Calculated properties

Q: What does HISS give for a neutral Ga monovacancy (V(Ga)) in Cr₂GaSe₄ (space group Fd-3m, cubic) (cell size N_atoms = 28)?
A: The total spin magnetic moment of the cell is 24.89 μB and the maximum local spin moment is 3.249 μB.

Task: estimate the HSE result for Au substituting for Mg in Ca3MgO4 (space group Pmmm) (1 in 4) (remark: doubtful).
Answer: theoretical largest eigenvalue gap in the neighborhood of the Fermi level 1.820 eV

Q: What does HSE03 give for CuInSTe (space group Cc, monoclinic)?
A: The theoretical electronic band gap is 0.95 eV.

Q: What does GGA-PBEsol give for Ga at the Ge position (Ga(Ge)) (3-fold site) in LaPtGe₂ (space group P2₁/m, monoclinic) (sublattice concentration 1/16)?
A: The a is 4.356 angstrom, the b lattice parameter is 4.408 angstrom, the lattice constant c is 8.883 angstrom, the ⟨dNN⟩ (dopant site, 3-fold coordination) is 2.481 angstrom and the change in cell volume per atom is 0.098 %.